DFT results

Calculations on InCd₂NaS₄ [I4̄2m] with PET-OMAD-S (machine-learned potential) yield a lowest q = 0 optical phonon frequency ν_opt (minus sign if imaginary) of 61.26 cm⁻¹. Calculations on ZrNi2Si [P63/mmc] with DFT-PBEsol yield a lowest q = 0 optical phonon frequency ν_opt (minus sign if imaginary) of 136.2 cm⁻¹. With DFT-PBEsol, we obtain for Al₄Ti₂Hf [I4/mmm] a lowest q = 0 optical phonon frequency ν_opt (minus sign if imaginary) of 99.54 cm⁻¹. Calculations on CrSnAgSe₃ [Cmcm] with DFT-PBEsol yield a lowest q = 0 optical phonon frequency ν_opt (minus sign if imaginary) of 35.06 cm⁻¹.